First-principles data

AgAuSe in Cc by r²SCAN+rVV10 shifted to the HSE06 gap => calculated blueshift of the absorption onset from the bandgap 0.28 eV, photon energy at which the direct absorption coefficient reaches 10 μm⁻¹ 2.51 eV, optical absorption coefficient for vertical transitions at a wavelength of 589 nm 2.7 per μm, maximum theoretical PV efficiency for a 0.5-micrometer-thick absorber (direct absorption only) 17.9 %